{"formula": "germanium (100) surface (2×1) whose dimers each carry one hydrogen atom and one OH group, with all the groups on the same side of the row", "case": "surface O atom (bonded to Ge, and to Ti of the adsorbate; level with the adsorbate-free surface's top heavy atom) beside the adsorbed product of the step O-H* + Ti(NMe2)4 → O-Ti(NMe2)3* + HNMe2, adsorbed at an areal density of 0.78/nm²", "xc": "r2SCAN+rVV10", "remark": "the product may have lower forms", "internuclear distance of the oxygen-germanium bond [Å]": 1.77, "surface–adsorbate O–Ti bond length [Å]": 1.82}